Calculated properties

compound  space group  system  method  remark  result
Y2MnNi3Ga4  P-4m2  -  DFT (LDA)  -  mean density of states in a window of roughly ±0.4 eV centred on EF 0.711 states/eV per atom; electron spin polarization in an energy window around EF -6.92 %; maximum atom-resolved spin moment 3.388 Bohr magnetons
MgTiIrPt  I-4m2  -  OFR2  doubtful: the average over energy may be far from the value at the Fermi level itself, and can even change the other way  mean density of states in a window of roughly ±0.4 eV centred on EF 0.355 states/eV per atom
Mg5In4Ga  P4/mmm  neutral Ga vacancy, 40-atom cell  DFT (PBEsol)  -  mean density of states in a window of roughly ±0.4 eV centred on EF 0.410 states/eV per atom
MgTiRh4Zn2  P4/mmm  Ga substituting for Zn (site 1 of 2), 1 in 8  vdW-DF2  -  mean density of states in a window of roughly ±0.4 eV centred on EF 0.375 states/eV per atom
Ba2Sb2AsP3  P1  -  DFT (r2SCAN)  -  mean density of states in a window of roughly ±0.4 eV centred on EF 0.070 states/eV per atom; mixing enthalpy with respect to C2/m BaSbAs2 and C2/m BaSbP2 6.310 meV atom⁻¹
NbPdCu4  F-43m  neutral V_Pd, periodic cell with 24 atoms  DFT (PBEsol)  -  mean density of states in a window of roughly ±0.4 eV centred on EF 0.590 states/eV per atom
NpSbTe  P4/nmm  neutral V_Te, periodic cell with 24 atoms  DFT (r2SCAN)  doubtful: the run may have ended in a false, metastable or unconverged electronic or spin state  mean density of states in a window of roughly ±0.4 eV centred on EF 0.479 states/eV per atom; electron spin polarization in an energy window around EF 56.70 %; total magnetic moment per cell 31.62 Bohr magnetons; maximum atom-resolved spin moment 3.915 Bohr magnetons
Ta5V5Ge6  Amm2  -  OFR2  -  mean density of states in a window of roughly ±0.4 eV centred on EF 0.638 states/eV per atom
spinel Mg2VO4  -  Pd_Mg, site fraction 1/16  DFT (PBEsol)  -  mean density of states in a window of roughly ±0.4 eV centred on EF 0.338 states/eV per atom; electron spin polarization in an energy window around EF 96.02 %; total magnetic moment per cell 6 Bohr magnetons; maximum atom-resolved spin moment 0.958 Bohr magnetons
BaBi4O6Br2  I4/mmm  neutral V_Bi (site 2 of 2), periodic cell with 26 atoms  DFT (LDA)  -  mean density of states in a window of roughly ±0.4 eV centred on EF 0.128 states/eV per atom
MoNi2Si3  R3m  Sb_Si (site 2 of 3), site fraction 1/12  DFT (PBEsol)  -  mean density of states in a window of roughly ±0.4 eV centred on EF 0.512 states/eV per atom
Y6AuSe5  C2/m  P substituting for Se (site 3 of 3), 6.67% P  r²SCAN+SOC  -  mean density of states in a window of roughly ±0.4 eV centred on EF 0.364 states/eV per atom
ZrV2Ga4  I4/mmm  -  HLE17  -  mean density of states in a window of roughly ±0.4 eV centred on EF 0.558 states/eV per atom
Ni4Cu3Al7  Amm2  Ge_Al (site 2 of 7), 7.14% Ge doping  GAM  -  mean density of states in a window of roughly ±0.4 eV centred on EF 0.282 states/eV per atom
CeRhPb  P-62m  -  DFT (r2SCAN)  -  mean density of states in a window of roughly ±0.4 eV centred on EF 1.058 states/eV per atom; electron spin polarization in an energy window around EF 43.69 %; maximum atom-resolved spin moment 0.703 Bohr magnetons
Zr3Pd4  R-3  Li_Pd (site 2 of 3), site fraction 1/16  HISS  -  mean density of states in a window of roughly ±0.4 eV centred on EF 0.483 states/eV per atom
Sr4CaCdAl14  I-42m  -  TPSS  -  mean density of states in a window of roughly ±0.4 eV centred on EF 0.352 states/eV per atom
Sr2Au2Al  Fdd2  -  DFT (r2SCAN)  -  mean density of states in a window of roughly ±0.4 eV centred on EF 0.551 states/eV per atom
MgLaRhSi2  I-4m2  Sb substituting for Si, 1 in 10  r²SCAN+SOC  -  mean density of states in a window of roughly ±0.4 eV centred on EF 0.411 states/eV per atom
alpha-dicobalt silicide  -  Ni_Si, site fraction 1/8  hybrid DFT (HSE06)  doubtful: the cell isn't fully relaxed  mean density of states in a window of roughly ±0.4 eV centred on EF 0.169 states/eV per atom; electron spin polarization in an energy window around EF 27.09 %; total magnetic moment per cell 25.65 Bohr magnetons; maximum atom-resolved spin moment 2.051 Bohr magnetons
ScHf2N3  P-3m1  Bi_Hf, site fraction 1/8  hybrid DFT (HSE06)  -  mean density of states in a window of roughly ±0.4 eV centred on EF 0.206 states/eV per atom
Mo3VSe8  Pmm2  neutral v_Se (site 2 of 4), periodic cell with 24 atoms  DFT (r2SCAN)  doubtful: the cells may be in different spin or electronic states, so their differences needn't come from the stated change  mean density of states in a window of roughly ±0.4 eV centred on EF 0.235 states/eV per atom
VMo2  Cmcm  -  DFT (r2SCAN)  -  mean density of states in a window of roughly ±0.4 eV centred on EF 0.570 states/eV per atom
Ta8CuAuAl2  P422  -  DFT (r2SCAN)  -  mean density of states in a window of roughly ±0.4 eV centred on EF 0.617 states/eV per atom